| compound | symmetry | method | result |
|---|---|---|---|
| Li2MgW2O8 | P-1, no. 2 | r2SCAN | average partial charge on lithium by Bader partitioning 0.91 e; average partial charge on magnesium by Bader partitioning 1.78 e; average partial charge on tungsten by Bader partitioning 3.10 e; average partial charge on oxygen by Bader partitioning -1.22 e |
| Sr2NiZn6Ga | R-3m, no. 166 | r2SCAN | average partial charge on strontium by Bader partitioning 1.36 e; average partial charge on nickel by Bader partitioning -0.65 e; average partial charge on zinc by Bader partitioning -0.25 e; average partial charge on gallium by Bader partitioning -0.60 e |